Q: What does PBEsol give for a (100)-oriented film of Y2Ni2Ge (about 8 Å thick (on the ordered crystal's own axes))?
A: The calculated band gap is 0.0 eV.

Q: What does PBE give for the (010) facet of Al2GeSiO7 (space group No. 8) (7.9 Å film)?
A: The calculated band gap is 2.8 eV.